Calculated properties

| formula | symmetry | system | theory | calculated lowest direct bandgap [eV] |
|---|---|---|---|---|
| trigonal NaLiS₂ | P3m1 | +1.5% (0001) biaxial strain | HSE06@PBE | 2.360 |